[rev-vdW-DF2] Sc(C₂H₄)Br₂ adsorbed on the Al/Sc termination of Al₃Sc(111): max. Sc-Br bond length (adsorbate) = 2.65 angstrom, intra-adsorbate Sc–C bond length = 2.42 angstrom, max. C-H bond length (adsorbate) = 1.12 angstrom, adsorbate C–C bond length = 1.53 angstrom